First-principles data

mBEEF gives tetragonal Hf₂Pt₂InSb (I4̄2d) (remark: doubtful) an electron effective mass of 0.80 m_0. DFT-PBEsol gives cubic Ni₄CuSe₈ (F4̄3m) a formation enthalpy of -0.28 eV per atom. HLE16 gives a Mn_Fe center in rhombohedral VFeF₆ (R3̄) (1 out of 4) a total magnetization of the cell of 13 μ_B and a highest spin moment of any atom of 4.727 μ_B. r2SCAN+rVV10 gives a neutral Asᵢ center in monoclinic B₆P₅As (Cm) (relative to the pure elements, supercell of 24 atoms) (remark: doubtful: it includes the strain energy of another functional's geometry) a defect formation energy of 9.03 eV. HSEsol predicts that hexagonal Fe₃Al₂Ge(101̄0) surface (P6₃/mmc) (4.2 Å slab) has a calculated E_gap of 0.00 eV. LAK predicts that monoclinic PbSn₄Se₅(100) surface (C2/m) (12.2 Å slab) (remark: doubtful: it includes the strain energy of another functional's geometry) has a surface energy σ of -0.01 J/m². MACE-MPA-0+D3(BJ) (machine-learned potential) gives a Te_S center (site 1 of 3) in orpiment (diarsenic trisulfide) (P2₁/c) (1 out of 24) an energy of substitution of 0.58 eV. DFT-r2SCAN gives an Au_Cu center (site 1 of 2) in luzonite Cu₃AsS₄ (1 out of 12) an energy of substitution of 1.10 eV.